DFT-HSE06 gives gold on the silicon site (AuSi) in 3C-carborundum (3C polytype, charge -1, spin 1, about C3v symmetry, nucleus: Au with 4 C at 2.11 to 2.14 Å, part of the defect and with the most spin) (remark: the ground state is unsure) a local spin population from Voronoi analysis of 0.429 electrons, a local s-channel spin population (PAW-sphere projection) of -0.011 electrons, a l = 1 component of the spin population in the atom's PAW sphere of 0.156 electrons and a d-projected spin magnetization within the atom's PAW sphere of 0.244 electrons.
r²SCAN on HSE06 geometries predicts that Bi on Ge's site next to C on Ge's site in diamond-cubic Ge (Fd-3m) (at the measured lattice, charge 0, spin 1/2, about C3v symmetry, nucleus: Ge with 4 Ge at 2.45 to 2.46 Å, 5.88 Å from the atom with the most spin, mean of 3 alike) has a local spin population from Voronoi analysis of 0.010 electrons.